Calculated properties

Within DD-r2SCAN, the point defect Ti_{i} in wurtzite GaN (P63mc) (total magnetic moment 0 μB for q = +4 and 1 μB for q = +3) (remark: an unsure charge correction; such barriers missed their lab check, and real ones can be far lower) is found to have a nonradiative electron capture barrier in the Marcus approximation, charge state +4 before capture of 1.53 eV, a ΔEb for hole capture, q = +3 (classical, from potential energy curves along the configuration coordinate) of 0.01 eV and a Marcus-theory energy barrier to hole capture, initial charge +3 of 0.00 eV.
a single Zn_Si defect 4.6 Å beneath the Si-terminated NiSi2(111) surface was studied in BEEF-vdW on rescaled rev-vdW-DF2 geometries (remark: the same calculation in rev-vdW-DF2 missed its lab check on pure metals), where its Zn-for-Si substitution energy vs. solid zinc and silicon equals -0.28 eV.
Within RPBE//rev-vdW-DF2, the reaction Al(Me-amd)(CH3)* → Al(CH3)* + Me-amd* on Ru(0001) (Me-amd: N,N'-dimethylacetamidinate) is found to have a forward barrier Ea,fwd, referenced to the adsorbed reactant of 0.11 eV.
the reaction HBr* → Br* + H* on Mo(110) precovered with 6.2 Br per nm² (1.12 nm² cell) was studied in rev-vdW-DF2 (remark: not checked against measurements), where its reaction energy with each species adsorbed separately equals -2.21 eV.
The reaction O-H* + (O)2SiHCl* → (O)3SiH* + HCl (later ligand exchange; following O-H* + SiHCl3 → O-SiHCl2* + HCl and then O-H* + O-SiHCl2* → (O)2SiHCl* + HCl; the grafted Si is bonded to two O of the surface) on amorphous SiO2 with 4.1 OH per nm² (1.45 nm² cell) was studied in HSE06-D3(BJ)//r2SCAN+rVV10 (remark: not checked against measurements; may be largely strain; one patch of a glass that a learned potential made), where its energy of reaction to the separated products equals 2.02 eV, its pre-desorption reaction energy (to adsorbed products) equals 1.79 eV and its desorption energy E_des (gaseous product) equals 0.24 eV.
the aqueous conversion of [Cu(H2PO4)(H2O)5]⁺ (octahedral, doublet, ligand bound by 1 phosphoryl O, protonated at phosphoryl O ×2) to [Cu(H2PO4)(H2O)3]⁺ (square planar, doublet, ligand bound by 1 phosphoryl O, protonated at phosphoryl O ×2) (balanced by liquid water; ligand, in any protonation state: phosphate) was studied in PBE0-D3(BJ)/SMD//B3LYP-D4 with no outer waters (remark: not checked against measurements), where its standard Gibbs energy change at 25 °C equals 6.1 kJ/mol.
Within r2SCAN + transition-state theory, (H2)_i in a-Ga2O3 (mean over sites beside voids) (remark: a learned potential made the glass; not checked against measurements) is found to have a log10 hop frequency per second over the lowest barrier taking H2 to one H bonded to a metal plus a hydroxyl, charge 0, 100 °C of 0.2, a log10 hop frequency per second over the lowest barrier taking H2 to one H bonded to a metal plus a hydroxyl, charge 0, 250 °C of 3.5 and a log10 hop frequency per second over the lowest barrier taking H2 to one H bonded to a metal plus a hydroxyl, charge 0, 400 °C of 5.3.
nitrogen substituted on the oxygen site at the 180° domain wall on (010) in ferroelectric Pca2_1 Hf0.5Zr0.5O2 (with the tetragonal pattern reversed and the polar layers in register, which is locally Pbca, cations ordered in planes that alternate along c, at +1% biaxial strain across the polar axis, charge -1, defect at (0.25, 0.25, 0.25) of the non-polar parent's cell, 4-fold O site, one defect per 53 Å² of wall) was studied in r2SCAN+rVV10, where its shortest bond length of N at its most favorable position at the domain wall equals 2.11 Å, its Bader atomic charge of N in the minimum-energy configuration at the domain wall equals -1.70 e, its shortest bond distance around N in the more stable domain equals 2.10 Å and its Bader charge of N in its preferred domain equals -1.70 e.
Within r²SCAN, a free-standing 1.68 nm thick (10-10) film of MoP (P-6m2) (12 atomic layers, unlike faces with the top one P-terminated) is found to have a density of states at the Fermi level of 0.489 states/(eV atom).
Within HSE06 on r2SCAN geometries, an O atom (bonded to 4 Zn; 3.02 Å from the defect) at interstitial H (charge +1; as a hydroxyl; nearest metals Zn at 2.4 Å, Zn at 2.4 Å, Zn at 2.5 Å, Ga at 2.6 Å and Ga at 2.7 Å) in Ga-Zn-O in the amorphous phase (Ga:Zn at. ratio 1:1) (remark: such values missed their lab check; a learned potential made the glass; includes a lasting rearrangement of the glass) is found to have a C_Q (e²qQ/h) of ¹⁷O of -0.89 MHz.
The point defect P_{Al} in wurtzite AlN (P63mc) was studied in HSE, where its d_min(P–N), q = -4 equals 1.89 Å and its magnitude of the P displacement from its lattice site for defect charge -4 equals 0.81 Å.
An O atom (bonded to 3 In and 1 Zn at 1.98 to 2.38 Å) in amorphous indium gallium zinc oxide with an atomic ratio of In:Ga:Zn = 5:1:6 (sample 2, generated by quenching, no defect introduced) was studied in r²SCAN (remark: such values missed their lab check; a learned potential made the glass), where its C_Q (e²qQ/h) of ¹⁷O equals -1.71 MHz and its quadrupolar asymmetry equals 0.37.
The reaction SiMe3(NMe2) → SiMe3* + NMe2* (SiMe3(NMe2) = (dimethylamino)trimethylsilane) on bare amorphous Al2O3 substrate (1.11 nm² periodic slab, gas held at 10 Pa) was studied in transition-state theory on rev-vdW-DF2//r2SCAN+rVV10 (remark: this method missed its lab check on sticking probabilities; one patch of a glass that a learned potential made; the product can fall back, so it assumes a further step that takes 1 s), where its base-10 logarithm of the per-site net rate in s⁻¹ at 150 °C, assuming no competing reactions equals 3.9, its base-10 logarithm of the per-site net rate in s⁻¹ at 250 °C, assuming no competing reactions equals 3.3, its base-10 logarithm of the per-site net rate in s⁻¹ at 350 °C, assuming no competing reactions equals 1.3 and its base-10 logarithm of the per-site net rate in s⁻¹ at 450 °C, assuming no competing reactions equals -0.8.
Within r2SCAN-D4//ωB97X-D3(BJ), the gas-phase ion-pair formation e⁻ + W(CO)4(PH3) → W(CO)4⁻ + PH3⁺ + e⁻ (remark: not checked against measurements) is found to have a thermochemical threshold at 0 K of 9.14 eV.
Within r2SCAN with spin–orbit coupling, orthorhombic CuSe (structure optimized with r2SCAN, axes chosen so that c > b > a) is found to have a G/A (ballistic) across (111) of 0.376 ×10¹⁵ S/m².
Within r2SCAN+rVV10, NO on fluorinated monoclinic HfO2(-111) with 18.3 F/nm² (adsorbed as the whole molecule, 0.76 per square nanometre) (remark: not checked against measurements; the surface is metastable, as it has a lower form) is found to have an adsorption energy, defined as E(adsorbate/surface) − E(surface) − E(free adsorbate) of -0.45 eV.
Within ωB97M-V//r2SCAN+rVV10, the reaction Hf* + 4 F* + CH3SH(g) → Hf vacancy + HfF3(SCH3)(g) + HF(g) at a top Hf atom (originally bonded to 6 F) on HfF4 (100) surface (A = 1.52 nm² per surface cell) (remark: r2SCAN+rVV10 missed its lab check on which materials etch) is found to have an overall ΔE per removed atom of 4.63 eV.
Within a collision-limit estimate on r2SCAN-D4//PBE0-D3(BJ), the gas-phase reaction BiMe2(nPr) → BiMe2 + nPr (remark: not checked against measurements) is found to have an upper-limit estimate of log10(k∞ / s⁻¹) at T = 200 °C of -0.6, an upper-limit estimate of log10(k∞ / s⁻¹) at T = 300 °C of 2.9 and an upper-limit estimate of log10(k∞ / s⁻¹) at T = 400 °C of 5.4.
Within HSE06 on r2SCAN+rVV10 geometries, α-PbO2-type TiO2 with 3 Hf substituted for Ti per 8 formula units (single SQS, relaxed to zero stress) (remark: the same calculation in r2SCAN+rVV10 missed its lab check; these methods wrongly put other TiO2 phases below rutile; the α-PbO2-type cell's phonons weren't tested) is found to have an energy difference ΔE relative to the rutile structure of -14.8 meV per formula unit.
the 2nd intermediate in In-P cleavage with HF2⁻(aq) as the etching species and the In(OH)2(H2O)-PH2 cluster standing in for InP (3 further explicit waters, etchant at 1 mol/L, a path on which the metal first binds the new group; at this point: with the bond whole and a new group other than water on the metal) was studied in ωB97M-V/SMD//B3LYP-D4, where its Wiberg bond index of the In–P bond to the leaving group equals 0.42, its IAO net charge q(In) of the central atom equals 1.48 e, its IAO charge q(P) of the leaving atom equals 0.19 e and its Wiberg bond order of the new In–F bond equals 0.41.
The point defect Si_{Hf} in hafnium zirconium oxide (HfZrO4) (P-1) (atomically ordered alloy) was studied in HSE, where its d_min(Si–O), q = -1 equals 1.66 Å, its magnitude of the Si displacement from its lattice site for defect charge -1 equals 0.61 Å, its d_min(Si–O), q = -2 equals 1.77 Å and its magnitude of the Si displacement from its lattice site for defect charge -2 equals 0.49 Å.
Within ωB97M-V//ωB97X-D3(BJ), gaseous GeOCl⁺ (cation of: chlorooxogermanium) is found to have a spin multiplicity of the ground state of 1.
Within r²SCAN, W on Zr's site in monoclinic ZrO2 (P21/c) is found to have a d_min(W–O), q = -1 of 2.04 Å, a magnitude of the W displacement from its lattice site for defect charge -1 of 0.10 Å, a d_min(W–O), q = -2 of 2.08 Å and a magnitude of the W displacement from its lattice site for defect charge -2 of 0.16 Å.
the first transition state in the aqueous cleavage of the B-O bond of B(OH)2-OPO(OH)2 (a cluster model of borophosphosilicate glass) by water (3 further explicit waters, in pure water, associative path; at this point: B-O forms) was studied in B3LYP-D4/C-PCM, where its internuclear distance of the scissile B–O bond to the leaving group equals 1.424 Å, its imaginary-mode frequency νi (magnitude) equals 194 cm-1, its length of the forming B–O bond equals 2.099 Å and its ∠(forming bond, bond to LG) equals 97 deg.
Within ωB97M-V//ωB97X-D3(BJ), the reactant complex (RC) for the ligand-exchange reaction MoI4 + Al(CH3)3 → Mo(CH3)I3 + Al(CH3)2I in the gas phase (triplet state) (remark: not checked against measurements) is found to have an enthalpy relative to the separated reactants at 298 K of -22.0 kJ/mol.
A C atom (in CHF2; bonded to H and 2 F, and to O of the surface) of reacted CF2 (turned into CHF2 (with H from the slab, on O)) on silicon (100) surface (2×1) whose dimers each carry one hydrogen atom and one OH group, with all the groups on the same side of the row (at a coverage of 0.85/nm²) was studied in r2SCAN+rVV10 (remark: other products may be lower), where its C–H bond length equals 1.09 Å, its shortest C–F bond length equals 1.35 Å, its longest C–F bond length equals 1.37 Å, its C–O bond length to the surface equals 1.36 Å and its vertical position with respect to the top non-H surface atom prior to adsorption equals 0.9 Å.
Within HSE06 on r2SCAN geometries, an In atom (bonded to 5 O; to 6 O without the defect; 2.99 Å from the defect) at an O vacancy (charge +2; the missing O was bonded to 1 In, 1 Ga and 2 Zn; nearest metals Zn at 1.8 Å, Zn at 1.8 Å, Ga at 2.7 Å, In at 3.0 Å and Zn at 3.0 Å) in a-InGaZnO4 obtained at a quenching rate of 3 K ps⁻¹ (remark: such values missed their lab check, which had only other elements; a learned potential made the glass; includes a lasting rearrangement of the glass) is found to have a C_Q (e²qQ/h) of ¹¹⁵In of -298 MHz.
Within RPBE//r2SCAN+rVV10, the reaction GeCl2(g) + Cl* → GeCl3* (insertion in a surface bond) at a surface Ge atom next to Ge on chlorine-terminated Si(001)-2×1 surface (lateral cell area of 2.36 nm²) (remark: not checked against measurements) is found to have an activation energy from the adsorbed state of 1.12 eV, an ETS − E(separated reactants) of 1.23 eV, a reverse activation barrier Ea(rev) of 0.56 eV and an effective energy barrier (largest climb from any state to any later state on the path) of 1.23 eV.
Within r²SCAN, an O vacancy in an Mo(110)/amorphous Al2O3/Mo(110) stack with 6.2 more O per nm² (site in the amorphous Al2O3 film with 3 Al bonds, 3.7 Å from the electrode's outermost plane at interface 1, 8.9×10¹³ cm⁻²) (remark: one site in one model; includes a wider rearrangement of the stack; not checked against measurements) is found to have a defect formation energy for electrons exchanged with the electrode Fermi level, with respect to O2 molecules of 7.08 eV, an oxygen scavenging energy of this site, with the O ending as an interstitial in the electrode interior (negative = favorable) of 5.95 eV and an energy change on moving this site's O atom to the closer interface (negative if energetically favorable) of 2.31 eV.
Within r²SCAN, a Ga atom (neighbours O at 1.86, 1.86 and 1.89 Å; nearest metal Ga at 3.08 Å; 1.73 Å from the defect) with the most spin in its sphere at an O vacancy (charge +1; the missing O was bonded to 1 In, 1 Ga and 1 Zn; nearest metals Ga at 1.7 Å, Zn at 2.0 Å, In at 2.5 Å, Ga at 3.1 Å and In at 3.5 Å) in amorphous indium gallium zinc oxide with an atomic ratio of In:Ga:Zn = 1:3:2 (remark: not checked against measurements; a learned potential made the glass; this method's Ga and In couplings were 30 to 70% too small in two measured radicals; the isotropic part lacks core polarization; this form is never the stable one in HSE06) is found to have an isotropic component of the ⁶⁹Ga hyperfine coupling tensor of 1522 MHz, a gallium-69 principal hyperfine value of least magnitude of 1460 MHz, a ⁶⁹Ga hyperfine coupling Ayy (intermediate-magnitude principal value) of 1463 MHz and a gallium-69 principal hyperfine parameter A of largest magnitude of 1644 MHz.
Within rev-vdW-DF2, CCCCC adsorbed on Si-terminated MnP-type RhSi(011) (axes b < a < c) (remark: this method missed its lab check) is found to have a formation energy referenced to gas-phase CH4 and H2 of 10.21 eV.
gaseous Ti(NH3)⁺ (quartet, cation of: amminetitanium) was studied in r2SCAN-D4//ωB97X-D3(BJ) (remark: the doublet is spin-contaminated, so the true gap may differ much), where its doublet-state electronic energy with respect to the quartet state equals 0.75 eV.